Computed values

At the transition-state theory on r2SCAN+rVV10 level, the etch step Cl2(g) → Cl (on a further Si) + Cl (on a further Si), with the surface's Si-Si and Si-Si parted (the first reaction of Cl2 near the Si-Si back bond of (*Si)SiCl3; once the site has reacted with 2 HCl) on H-terminated Si(111) with one H per top-layer Si atom (surface area of 1.15 nm² per cell) (remark: this method missed its lab check on barriers; another bond may react more easily) shows a log10 of the rate of passing over the activation barrier in s⁻¹ per available site, gas reactant at 1 Torr, 25 °C of -5.3, a log10 of the rate of passing over the activation barrier in s⁻¹ per available site, gas reactant at 1 Torr, 250 °C of -1.6, a log10 of the rate of passing over the activation barrier in s⁻¹ per available site, gas reactant at 1 Torr, 600 °C of 0.5, a log10(k/s⁻¹) from the adsorbed state at 25 °C of 0.4, a log10(k/s⁻¹) from the adsorbed state at 250 °C of 5.5 and a log10(k/s⁻¹) from the adsorbed state at 600 °C of 8.3.
According to transition-state theory on RPBE//r2SCAN+rVV10, the etch step (*Ge)2(*GeCl)GeCl + HCl(g) → (*Ge)2GeCl2 + *GeHCl (HCl breaking the Ge-Ge dimer bond) on Ge(100)-(2×1), with one Cl on each dimer atom (1.28 nm² cell) (remark: r2SCAN+rVV10 missed its lab check on barriers) has a log10 of the rate of passing over the activation barrier in s⁻¹ per available site, gas reactant at 1 Torr, 25 °C of -30.8, a log10 of the rate of passing over the activation barrier in s⁻¹ per available site, gas reactant at 1 Torr, 250 °C of -16.3 and a log10 of the rate of passing over the activation barrier in s⁻¹ per available site, gas reactant at 1 Torr, 600 °C of -8.4.
At the transition-state theory on r2SCAN+rVV10 level, the etch step (*O)SiF3 + HCl(g) → *OH + SiClF3(g) (HCl breaking the last Si-O back bond; once the site has reacted with 1 HF) on α-quartz SiO2(0001) with 9.7 Q2 silanols (OH groups) per nm² (surface area of 1.44 nm² per cell) (remark: this method missed its lab check on barriers) shows a log10 of the rate of passing over the activation barrier in s⁻¹ per available site, gas reactant at 1 Torr, 25 °C of -21.3, a log10 of the rate of passing over the activation barrier in s⁻¹ per available site, gas reactant at 1 Torr, 250 °C of -11.3, a log10 of the rate of passing over the activation barrier in s⁻¹ per available site, gas reactant at 1 Torr, 600 °C of -5.9, a log10(k/s⁻¹) from the adsorbed state at 25 °C of -15.5, a log10(k/s⁻¹) from the adsorbed state at 250 °C of -3.7 and a log10(k/s⁻¹) from the adsorbed state at 600 °C of 2.6.
At the transition-state theory on HSE06-D3(BJ)//r2SCAN+rVV10 level, the ligand transfer F* + SiHCl(CH3)2 → H* + SiFCl(CH3)2, which hands H to a top In atom (originally bonded to 3 O and 3 F) on bixbyite-structure In2O3(111) fluorinated to 3.4 F per nm² (surface area of 1.78 nm² per cell) (remark: r2SCAN+rVV10 missed its lab check on barriers) shows a log10 of the rate of passing over the activation barrier in s⁻¹ per available site, gas reactant at 1 Torr, 150 °C of -3.9, a log10 of the rate of passing over the activation barrier in s⁻¹ per available site, gas reactant at 1 Torr, 250 °C of -3.1, a log10 of the rate of passing over the activation barrier in s⁻¹ per available site, gas reactant at 1 Torr, 350 °C of -2.5, a log10(k/s⁻¹) from the adsorbed state at 150 °C of 2.1, a log10(k/s⁻¹) from the adsorbed state at 250 °C of 4.0 and a log10(k/s⁻¹) from the adsorbed state at 350 °C of 5.4.
At the transition-state theory on r2SCAN+rVV10 level, the etch step CH3F(g) → CH3 (on 1 O) + F (on 1 Hf) (CH3F breaking its C-F bond) on bare m-HfO2(-111) surface (surface area of 1.31 nm² per cell) (remark: not checked against measurements) shows a log10 of the rate of passing over the activation barrier in s⁻¹ per available site, gas reactant at 1 Torr, 250 °C of -5.0, a log10 of the rate of passing over the activation barrier in s⁻¹ per available site, gas reactant at 1 Torr, 600 °C of -2.2, a log10(k/s⁻¹) from the adsorbed state at 25 °C of -11.8, a log10(k/s⁻¹) from the adsorbed state at 250 °C of -1.6 and a log10(k/s⁻¹) from the adsorbed state at 600 °C of 3.9.
At the transition-state theory on HSE06-D3(BJ)//r2SCAN+rVV10 level, the reaction Si2H6(g) → Si2H5* + H* (dissociative adsorption; Si2H5 goes to the Ge atom and H to the Si atom) at the two atoms of one dimer (bare Ge and bare Si) on unpassivated, adsorbate-free Ge(001) surface, 2×1 (A = 2.56 nm² per surface cell) (remark: r2SCAN+rVV10 missed its lab check on barriers) shows a log10 of the gas-surface reaction rate in s⁻¹ per free site at a reactant gas pressure of 1 Torr and 300 °C of 4.3, a log10 of the gas-surface reaction rate in s⁻¹ per free site at a reactant gas pressure of 1 Torr and 400 °C of 3.9, a log10 of the gas-surface reaction rate in s⁻¹ per free site at a reactant gas pressure of 1 Torr and 500 °C of 3.6, a log10(k/s⁻¹) from the adsorbed state at 300 °C of 8.8, a log10(k/s⁻¹) from the adsorbed state at 400 °C of 9.3 and a log10(k/s⁻¹) from the adsorbed state at 500 °C of 9.6.
According to transition-state theory on HSE06-D3(BJ)//r2SCAN+rVV10 with a ωB97M-V cluster correction, the etch step (*N)2(*NH)Si(OH) + H2O(g) → (*N)(*NH)Si(OH)2 + *NH (H2O breaking the Si-N back bond (to *N)) on β-phase Si3N4 (0001) surface functionalized with OH at 6.0 groups/nm² and NH at 6.0 groups/nm² (simulation cell of 1.50 nm²) (remark: r2SCAN+rVV10 missed its lab check on barriers; the surface is metastable, as it has a lower form) has a log₁₀[r(1 Torr, 25 °C)/s⁻¹] for reaction from the gas phase (r per free site) of -23.8, a log₁₀[r(1 Torr, 250 °C)/s⁻¹] for reaction from the gas phase (r per free site) of -12.9, a log₁₀[r(1 Torr, 600 °C)/s⁻¹] for reaction from the gas phase (r per free site) of -7.0, a log10(k/s⁻¹) for barrier crossing from the adsorbed state at 25 °C of -21.6, a log10(k/s⁻¹) for barrier crossing from the adsorbed state at 250 °C of -7.1 and a log10(k/s⁻¹) for barrier crossing from the adsorbed state at 600 °C of 0.6.
According to transition-state theory on rev-vdW-DF2//r2SCAN+rVV10, the reaction H(g) + Cl* → HCl(g) (abstraction by a radical) at a surface Si atom on 4H-SiC(11-20) with all other sites capped by H (neighbouring C site occupied by H, cell area 1.07 nm²) (remark: r2SCAN+rVV10 missed its lab check on barriers) has a log10 of the gas-surface reaction rate in s⁻¹ per free site at a reactant gas pressure of 1 Torr and 1100 °C of 4.5, a log10 of the gas-surface reaction rate in s⁻¹ per free site at a reactant gas pressure of 1 Torr and 1350 °C of 4.7 and a log10 of the gas-surface reaction rate in s⁻¹ per free site at a reactant gas pressure of 1 Torr and 1600 °C of 4.8.